Compound; Symmetry; Case; Method; Lattice constant a [Å]; Lattice constant b [Å]; Lattice constant c [Å]; Density [g/cm³]; Mean distance to the nearest neighbour [Å]; Shortest distance from Ni to its first shell of neighbours [Å]
NbFeIrNi; Pmmm; under biaxial strain of -4.5% in the (001) plane; PBEsol; 3.525; 3.554; 3.940; 13.45; 2.503; 2.503